* ordered Na₀.₅Li₀.₅ZnN [R3̄m]: DFT (r2SCAN) volume 13 Å³ per atom